Simulation summary

compound  space group  functional  energy relative to the composition-weighted average of CoPd and NiPd in their R-3m forms [meV atom⁻¹]
CoNiPd2  P2/m  SevenNet-0 (machine-learned potential)  11.12